DFT results

crystal; symmetry; system; method; remark; result
monoclinic ZrO₂; -; nearest-neighbor Hᵢ–La_Zr pair, charge 0, C1 symmetry, local vibrational mode: the highest of 2, mainly a stretch of O-H; PBEsol at r2SCAN's lattice; "the structure may be metastable in r2SCAN; rough, as the stretch pulls hard on its neighbours"; harmonic wavenumber 3130 cm-1
gaseous WH6; -; name: tungsten hexahydride; binary-encounter-Bethe (BEB) theory on Hartree-Fock orbitals with an ωB97M-V threshold; "not checked against measurements; Hartree-Fock's electronic state may differ from DFT's"; "total electron-impact ionization cross section at 12 eV 0.262 Å²; total electron-impact ionization cross section at 15 eV 1.50 Å²; total electron-impact ionization cross section at 20 eV 3.75 Å²; total electron-impact ionization cross section at 30 eV 6.45 Å²; total electron-impact ionization cross section at 50 eV 8.10 Å²; total electron-impact ionization cross section at 70 eV 8.24 Å²"
monoclinic HfO2; P21/c; vacancy on O's site, threefold O site, neutral; r2SCAN meta-GGA; "a lower structure may have been missed; this charge state may not be the stable one"; "distance from the vacant site to Hf (the nearest Hf) 1.97 Å; distance from the vacant site to Hf (the 2nd nearest Hf) 2.01 Å; distance from the vacant site to Hf (the 3rd nearest Hf) 2.13 Å; distance from the vacant site to O (the nearest O) 2.46 Å; distance from the vacant site to O (the 2nd nearest O) 2.52 Å"
gas-phase reaction CH3C(O)NCH2 → CH2NCO + CH3; -; -; a collision-limit estimate on ωB97M(2)//PBE0-D3(BJ) with Lindemann falloff; not checked against measurements; log10 of an upper bound on the rate constant in s⁻¹ (300 °C, in 100 Pa of N2) -8.7
amorphous InGaZnO4 of low density (4.75 g/cm³); -; O atom (bonded to 2 In and 1 Ga at 1.82 to 2.15 Å), defect-free, quenched sample 4; HSE06 on r2SCAN geometries; "such values missed their lab check; a learned potential made the glass"; quadrupole coupling C_Q of ¹⁷O 5.15 MHz
body-centered cubic W₀.₇₅Re₀.₂₅ random alloy midway through 1/2[1-11] slip on the (110) plane; -; no solute redistribution; RPBE on r2SCAN geometries; not checked against measurements; generalized stacking fault energy 1283 mJ/m²
reaction Ga(CH₃)₃(g) + Si₂H₆(g) → Ga(SiH₃)(CH₃)₂(g) + SiH₃CH₃(g); -; -; r2SCAN-D4//ωB97X-D3(BJ); not checked against measurements; activation enthalpy at 298 K (from separated reactants, singlet path) 117.4 kJ/mol
a-SiCN:H (39 at.% H, Si₃₆N₂₂C₂₈H₅₄); -; reaction Si-C + NH3 → Si-NH2 + H-C of one molecule with one Si-C bond, Si–C scission at a site chosen as representative, 1.85 Å bond, target Si bound to 1 H, 1 N and 2 C, leaving-group C to 1 H and 3 Si at 106°, 110° and 116° to the cleaved bond; r2SCAN+rVV10; "this method missed its lab check on reaction energies; the glass is a bond-switching model"; "free energy of reaction (each gas at 1 bar, 25 °C) 1.64 eV; free energy of reaction (each gas at 1 bar, 400 °C) 2.25 eV; free energy of reaction (each gas at 1 bar, 900 °C) 3.01 eV"
am-SiO₂ with a surface OH concentration of 4.1 per nm²; -; "C atom (in C8H20HfO4; bonded to 2 H, O and C; C-O 1.41 Å, C-C 1.52 Å; one of 3 alike) of reacted Hf(OEt)4 (split into C6H15HfO3 (on O) and C2H5O (on Si)), adsorbed at a surface density of 0.34 × 10¹⁴ per cm²"; HSE06 ΔSCF on r2SCAN+rVV10 geometries; "not checked against measurements; one small patch, and a learned potential made the glass; the surface is metastable, as it has a lower form; other products may be lower"; core-level C 1s binding-energy shift (relative to C bonded to 2 H, O and C in gaseous Hf(OEt)4) -0.45 eV
reaction Al(iPr-amd)(CH3)* → Al(iPr-amd)* + CH3* on Al/Ni-terminated NiAl(110); -; iPr-amd: N,N'-diisopropylacetamidinate; rev-vdW-DF2; -; "Al-C distance in the transition state (breaking bond) 2.96 Å; magnitude of the transition state's imaginary frequency (rigid slab) 32 cm-1; net Bader charge on the adsorbate in the transition state 0.60 e; zero-point correction to the forward barrier -0.03 eV"
gas-phase reaction cyclo[CH(SiI3)CHCHCHCH] → cyclo[C(SiI2)CHCHCHCH] + HI; -; -; optB88-vdW//PBE0-D3(BJ); not checked against measurements; reaction enthalpy at 298 K 233.8 kJ/mol
Si dangling bond with mixed back-bonding (two O, one Si) near SiO₂-covered Si(110); -; 1.4 Å into the amorphous SiO2 from interface 1, total charge 0, reaction: Si-H + HF → Si-F + H2; RPBE; "one path at one site in one model; the products have a lower arrangement; not checked against measurements"; "reverse barrier 1.81 eV; reaction energy (final less initial state) -0.33 eV"